a collision-limit estimate on PBE0-D3(BJ) with Lindemann falloff gives the gas-phase reaction Al(CH3CH(CH2)CH3)Br2 → Al(CH3CHCH2)Br2 + CH3 (remark: not checked against measurements) a log10 of an upper bound on the rate constant in s⁻¹ (300 °C, in 100 Pa of N2) of -9.7.
r2SCAN+rVV10 predicts that single Li atom on defective monolayer h-BN (divacancy, free-standing) (remark: not checked against measurements; leaving the opening costs more) has a barrier to pass through the sheet from where it lands of 0.49 eV.
DFT (r2SCAN) gives Ta (Im-3m) (sheared along [-1-11] on the (112) plane with hydrostatic pressure held at 8 GPa, remaining stresses relaxed, stress and strain referenced to the hydrostatically compressed crystal) (remark: past the first instability in r2SCAN) a strain normal to the plane (at 17.5% shear strain) of 0.9 %, a strain normal to the plane (at 19.5% shear strain) of 1.1 %, a strain normal to the plane (at 21% shear strain) of 1.3 %, a strain normal to the plane (at 22.8% shear strain) of 1.4 % and a strain normal to the plane (at 24.5% shear strain) of 1.6 %.
r2SCAN+rVV10 predicts that adsorbed F atom on the bare (111) surface of silver (coverage of 0.87 × 10¹⁴ cm⁻²) has a shortest bond from adsorbate F to surface Ag of 2.29 Å.
r2SCAN+rVV10//rev-vdW-DF2 gives the reaction SiH2CH3* → CH3* + SiH2* on Si-terminated tetragonal WSi2(112) (remark: the same calculation in rev-vdW-DF2 missed its lab check) an activation barrier from the adsorbed reactant of 0.89 eV.
r2SCAN with semicore states predicts that the 96 O atoms in amorphous InGaZnO4 of low density (5.53 g/cm³) (defect-free, quenched sample 6) (remark: such values missed their lab check; a learned potential made the glass) has a mean size of the quadrupole coupling C_Q of ¹⁷O (over all) of 4.01 MHz, a mean size of the quadrupole coupling C_Q of ¹⁷O (over the 56 bonded to 3 metals) of 4.96 MHz and a mean size of the quadrupole coupling C_Q of ¹⁷O (over the 39 bonded to 4 metals) of 2.62 MHz.
HISS predicts that a near-interfacial N-DB (backed by 2 Si, H added) in the Si<sub>3</sub>N<sub>4</sub>/Si(001) stack (Si side of interface 1, d = 0.7 Å) (remark: one site in one model; a lower structure may be missing; includes a wider rearrangement of the stack; the same calculation in HSE06 missed its lab check) has a binding energy (positive if bound) relative to a free H atom (Fermi level at the VBM of Si) of 4.69 eV.
r2SCAN + T-matrix and Boltzmann transport predicts that a sulfur substitutional on oxygen in rock salt MgO (neutral charge state, defect density 1×10²⁰ cm⁻³) (remark: this method missed its lab check) has a lattice thermal conductivity at 300 K (with only the defect's mass change) of 51.1 W/(m K) and a lattice thermal conductivity at 300 K (with only the defect's force-constant change) of 42.2 W/(m K).
DFT (r2SCAN) gives the hcp Ru(0001) / 7 atomic planes of N-terminated rock-salt TiN(111) / bcc Mo(110) junction (written from the bottom layer up, lattice-matched with 15:12:14 surface cells, strains up to 3.8%, close-packed rows misoriented by 19° at the lower interface and 0° at the upper) (remark: an idealized interface) an interlayer spacing (between the TiN and the upper Mo) of 1.22 Å, a shortest N-Mo distance (between the TiN and the upper Mo) of 2.09 Å and a shortest Ti-Mo distance (between the TiN and the upper Mo) of 2.87 Å.
ωB97X-D3(BJ) predicts that gaseous MnCp2⁺ (triplet, cation of: bis(cyclopentadienyl)manganese) has a zero-point energy of 4.647 eV.
r2SCAN on r2SCAN+rVV10 geometries predicts that a free-standing (101) slab of polar orthorhombic (Pca21) HfO<sub>2</sub> with 4 cation layers ([001] polar axis, 1×2 in-plane supercell, 1 extra O²⁻ on the positive surface and 1 missing from the negative surface per 73 Å²) (remark: not checked against measurements; it may have no barrier to the lower form; only metastable) has a surface energy (mean of both faces) of 1.9 J/m², an energy relative to the bulk monoclinic (P21/c) phase of 1121.3 meV per cation, an energy change from the bare film (per pair of charges put on the faces, negative if favorable) of -0.731 eV and a vacuum level at the polarization's positive face minus that at its negative face of -0.02 eV.
PBEsol ΔSCF on r2SCAN+rVV10 geometries predicts that a P atom (bonded to 3 F and Pt; one of 4 alike) of gaseous tetrakis(trifluorophosphine)platinum (Pt(PF3)4) (in the isolated-molecule limit) (remark: its lab check passed, but lacked some of these elements) has a core-level P 2p3/2 binding energy (from the vacuum level, calibrated to one measured line) of 140.93 eV and a core-level P 2p3/2 binding-energy shift (relative to P bonded to 3 H in gaseous PH3) of 3.89 eV.
hybrid DFT (HSE06) gives N on O's site in amorphous In-Ga oxide (In:Ga = 2:1) (at an O site originally bonded to Ga at 1.81 Å, In at 2.14 Å, In at 2.28 Å) (remark: a learned potential made the glass; not checked against measurements, and a related check on crystals missed; a single hole may be bound too weakly; one site in one model) a transition level below conduction band (+1/0) of 0.97 eV, a transition level below conduction band (0/-1) of 0.32 eV, a transition level above valence band (+1/0) of 1.66 eV and a transition level above valence band (0/-1) of 2.32 eV.
a collision-limit estimate on ωB97M(2)//PBE0-D3(BJ) predicts that the gas-phase reaction Y(guan)3 → Y(guan)2 + guan (guan: N,N'-diisopropyl-2-dimethylamidoguanidinato) (remark: not checked against measurements; the functionals disagree widely) has a log10 of an upper bound on the high-pressure rate constant in s⁻¹ (200 °C) of -32.4, a log10 of an upper bound on the high-pressure rate constant in s⁻¹ (300 °C) of -22.7 and a log10 of an upper bound on the high-pressure rate constant in s⁻¹ (400 °C) of -15.9.
r2SCAN ΔSCF on HSE06 geometries predicts that an O atom (bonded to 1 H at 1.07 Å and 3 Ga at 1.92 to 2.09 Å; bonded to the added H; 3.7 Å into the β-Ga2O3 from the interface) at an O vacancy with added H (charge +3; 4.6 Å into the β-Ga2O3 from the interface) in a stack of amorphous Al2O3 on β-Ga2O3(-201) (remark: atoms' shifts narrowly missed their lab check; one small model of the interface; the glass has partly ordered; includes a wider rearrangement of the stack; atoms move off their sites; the passivant doesn't stay bonded at the defect) has a core-level O 1s binding-energy shift (relative to the mean line inside the β-Ga2O3 without the defect) of 2.45 eV.
optB88-vdW//rev-vdW-DF2 gives the elementary step *Al(CH<sub>3</sub>)<sub>3</sub>Cl + *MoOCl<sub>2</sub> → *Al(CH<sub>3</sub>)<sub>2</sub>Cl + *MoO(CH<sub>3</sub>)Cl<sub>2</sub> on the Mo(110) surface (remark: this method puts whole depositions too far uphill; a pose with a barely broken bond is lower; a bond is so stretched that an adsorbate may be little more than its pieces) a reaction energy (each species adsorbed separately) of -0.73 eV.